Calculated properties

Task: estimate the RPBE result for the Σ7 (321)[-111] symmetric tilt grain boundary in bcc W (elongated normal to the grain boundary at 0 K with transverse dimensions constrained, 60-site bicrystal of least width 5.5 Å, boundaries separated by 13 Å, 450 eV plane-wave cutoff, strain based on the clean bicrystal's length, positive values tensile) (remark: not fully relaxed).
Answer: normal stress (at 11.25% strain) 20.1 GPa and normal stress (at 12% strain) 14.9 GPa

Q: What does optB88-vdW//r²SCAN+rVV10 give for the reaction Si(nBu)(OH)3 → C4H11O3Si* + H* (by O-H scission; Si(nBu)(OH)3 = butyltrihydroxysilane) on bare Cu(111) (0.88 nm² cell) (remark: r2SCAN+rVV10 missed its lab check on barriers; crowded by its periodic images)?
A: The activation barrier (from the adsorbed state) is 1.03 eV and the transition-state energy (relative to the separated reactants) is 0.03 eV.

Task: estimate the RPBE//r²SCAN+rVV10 result for the reaction Zn* + 2 Cl* + 2 C2H6(g) → Zn vacancy + Zn(C2H5)2(g) + 2 HCl(g) at a top Zn atom (originally bonded to 4 Cl) on δ-ZnCl2(100) (1.82 nm² cell) (remark: r2SCAN+rVV10 missed its lab check on which materials etch).
Answer: overall reaction energy per atom removed 4.35 eV

Task: estimate the r²SCAN+rVV10 result for the reaction Si-CH3 + H2O → Si-OH + CH4 of one molecule with one Si-CH3 bond in OSG (SiCOH) with two methyl groups per three Si atoms (modeled as Si<sub>27</sub>C<sub>18</sub>O<sub>45</sub>H<sub>54</sub>) (transition-state geometry for breaking one typical 1.83 Å bond joining the target Si (neighbors: 3 O, 1 C) to the leaving C (neighbors: 3 H, 1 Si, angles to this bond 108°, 111° and 113°)) (remark: the glass is a bond-switching model).
Answer: imaginary wavenumber with the rest of the glass held still 1044 cm-1, distance from the attacked Si to the leaving C 2.13 Å, distance from the attacked Si to the molecule's O 1.81 Å, distance from the molecule's O to the transferred H 1.29 Å and distance from the leaving C to the transferred H 1.31 Å

Task: estimate the HSE06+rVV10 on r²SCAN+rVV10 geometries result for one Cr atom on free-standing pristine monolayer 1H-MoTe2 (remark: the same calculation in r2SCAN+rVV10 missed its lab check).
Answer: binding energy (at its deepest site, against the free atom, positive if bound) 1.83 eV

Task: estimate the HSE06 result for interstitial O (O<sub>i</sub>) in c-In<sub>2</sub>O<sub>3</sub> (charge +1, spin 1/2, about C1 symmetry, nucleus: In with 6 O at 2.08 to 2.26 Å, 2.18 Å from the atom with the most spin) (remark: the isotropic part lacks core polarization).
Answer: isotropic ¹¹⁵In hyperfine coupling a -37.0 MHz and axial ¹¹⁵In hyperfine coupling b (A∥ = a + 2b) -1.02 MHz

Task: estimate the r²SCAN ΔSCF on r²SCAN+rVV10 geometries result for an F atom (in C5H2F6O2; bonded to C; one of 6 alike) of reacted hexafluoroacetylacetone (enol) (turned into C6H5F6O2 (with CH3 from the slab, on Si)) on silylated SiO<sub>2</sub> (α-cristobalite, (101) face) with 2.4 –OSi(CH₃)₃ and 2.4 residual OH per nm² (θ = 0.61 nm⁻²) (remark: its lab check passed, but had no case like this; one of several forms of this termination; other products may be lower).
Answer: core-level F 1s binding energy (from the vacuum level of the adsorbate-free surface, calibrated to one measured line) 693.02 eV

Q: What does rev-vdW-DF2 give for the SiI<sub>2</sub>CH<sub>3</sub>/TiSi<sub>2</sub>(021) adsorption system (C49 phase, Si outermost layer, axes ordered a < c < b)?
A: The shortest bond from adsorbate Si to surface Si is 2.37 Å, the C-H bond length within the adsorbate is 1.10 Å, the C-Si bond length within the adsorbate is 1.87 Å and the longest Si-I bond length within the adsorbate is 2.54 Å.

Q: What does r²SCAN+rVV10 give for the reaction Zr* + 4 F* + 4 Hhfac(g) → Zr(hfac)4(g) + 4 HF(g) at the added Zr atom (originally bonded to 6 F) on β-ZrF<sub>4</sub>(100) plus one ZrF<sub>4</sub> formula unit (1.54 nm² surface cell) (remark: this method missed its lab check on which materials etch)?
A: The overall reaction energy per atom removed is 1.43 eV.

Q: What does RPBE ΔSCF on r²SCAN+rVV10 geometries give for an O atom (in CO; bonded to C) of reacted COS (split into CO (on Ru) and S (on Ru)) on Ru(0001), with a quarter layer of O in hcp hollows (2×2) (coverage 0.99 per nm²) (remark: not checked against measurements; other products may be lower)?
A: The core-level O 1s binding-energy shift (relative to O bonded to C in gaseous COS, after adding the adsorbate-free surface's work function) is -3.43 eV.

Task: estimate the PBE0-D3(BJ)//ωB97X-D3(BJ) result for the gas-phase ion-pair dissociation e⁻ + TiH<sub>2</sub>Cl<sub>2</sub> → TiHCl<sub>2</sub>⁺ + H⁻ + e⁻ (remark: not checked against measurements; a ground state's spin is unsure).
Answer: thermochemical threshold energy at 0 K 10.19 eV

Task: estimate the RPA+rSE@PBEsol//r²SCAN+rVV10 result for H2O adsorbed on Ge(100)-(2×1), with one H on each dimer atom (coverage 0.78 per nm², intact) (remark: not checked against measurements).
Answer: adsorption energy (negative if bound) -0.26 eV

Q: What does HSE06 on r²SCAN+rVV10 geometries give for rock-salt Al<sub>0.83</sub>Sc<sub>0.17</sub>N doped with 8.33 at.% La (cation basis) (σ = 0, single SQS configuration, Al<sub>36</sub>Sc<sub>8</sub>La<sub>4</sub>N<sub>48</sub>) (remark: not checked against measurements)?
A: The highest filled level relative to the wurtzite phase's (aligned at the anions) is 0.58 eV and the lowest empty level relative to the wurtzite phase's (aligned at the anions) is -0.63 eV.

Task: estimate the PBEsol + Boltzmann transport with electron-phonon scattering result for hcp Zn (P6<sub>3</sub>/mmc, No. 194).
Answer: phonon-limited resistivity at 295 K (along a) 5.21 μΩ cm, phonon-limited resistivity at 295 K (along c) 5.88 μΩ cm, phonon-limited resistivity at 295 K (from the conductivity's mean over directions) 5.41 μΩ cm and electron mean free path at 295 K, as ρλ over the phonon-limited resistivity 17.4 nm

Q: What does harmonic transition-state theory on RPBE//rev-vdW-DF2 give for the reaction CHCCH* → CHC* + CH* on Si-terminated TaSi2(10-12) (remark: the surface itself rearranges)?
A: The log10 of the forward rate constant in s⁻¹ (200 °C) is 0.6, the log10 of the forward rate constant in s⁻¹ (300 °C) is 2.8, the log10 of the forward rate constant in s⁻¹ (400 °C) is 4.4 and the log10 of the backward rate constant in s⁻¹ (300 °C, per site at unit coverages) is 1.0.

Q: What does HSE06 on r²SCAN geometries give for an O atom (neighbours In at 2.15 Å (which has 6 O), In at 2.18 Å (5 O), In at 2.20 Å (4 O), In at 2.56 Å (6 O); 3.33 Å from the defect) at an O vacancy (charge +1; the missing O was bonded to 3 In; nearest metals In at 2.1 Å, In at 2.5 Å, In at 2.6 Å, In at 3.1 Å and In at 3.3 Å) in amorphous In-Zn oxide (In:Zn = 5:1) (remark: a learned potential made the glass; it may ionize in a larger cell; this form is never the stable one in HSE06)?
A: The net s spin on the atom (in its PAW sphere) is 0.009 electrons and the net p spin on the atom (in its PAW sphere) is 0.050 electrons.